Computed values

Si–O bond cleavage in Si(OH)2F-OSiH3 (a cluster model of SiO2) by OH⁻ in aqueous solution, no further explicit waters, etchant at 1 mol/L, associative path by ωB97M-V/SMD//B3LYP-D4 (remark: this method missed its lab check; the change with temperature is unreliable; with so few waters the separated reactants lie too high, so the etchant seems too reactive) -> Gibbs free energy barrier at 80 °C (largest rise from the reactants or any preceding minimum) 54.3 kJ mol⁻¹, per-bond log10 TST rate (rate in s⁻¹) for 1 M etchant at T = 80 °C 4.8
SrTiO3 (perovskite, 8 f.u.) with 1 Al-for-Ti and 1 Ta-for-Ti substitutions, cell relaxed to zero stress, most favorable configuration found, in space group Pm by PBEsol (remark: not checked against measurements) -> calculated electronic band gap 2.0 eV